Simulation summary

HSE06 hybrid DFT run on As replacing Ga near the interface between a HfO2 overlayer and GaAs(110), 1.1 Å into the GaAs from interface 2, the lower (110) face of GaAs against HfO2, at a site bonded to 3 As + 1 O (remark: one site in one model; one charge is only metastable; this method missed its lab check) finished: E_t − E_v (+1/0), GaAs = -0.11 eV, CTL (+1/0) depth below the GaAs CBM = 1.36 eV, ε(+1/0) − E_VBM, a-HfO2 = 3.00 eV, (+1/0) charge transition level below the CBM of amorphous HfO2 = 2.56 eV
HISS run on vacant As site near the interface of Al2O3 with As-terminated GaAs(001), 3.6 Å into the GaAs from interface 1, the upper As-terminated (001) face of GaAs against Al2O3, at a site bonded to 4 Ga (remark: one site in one model; a metastable level in HSE06; includes a wider rearrangement of the stack; the defect moves or rebonds away from this site; the same calculation in HSE06 missed its lab check) finished: E_t − E_v (+1/0), GaAs = 0.94 eV
r2SCAN meta-GGA run on single arsenic vacancy near the interface of fully strained Al0.25Ga0.75As on (001)-oriented GaAs, 0.7 Å into the GaAs from interface 1, at a site bonded to 4 Ga (remark: one site in one model; the defect moves or rebonds away from this site; not converged with the cell's size; the same calculation in HSE06 missed its lab check) finished: E_t − E_v (-1/-3), GaAs = 0.64 eV
r2SCAN meta-GGA run on P vacancy near the pseudomorphic In0.5Ga0.5P/GaAs(001) interface, 6.3 Å into the In0.5Ga0.5P from interface 1, at a site bonded to 2 Ga + 2 In (remark: one site in one model; one charge is only metastable; the same calculation in HSE06 missed its lab check) finished: E_t − E_v (-1/-2), GaAs = 1.03 eV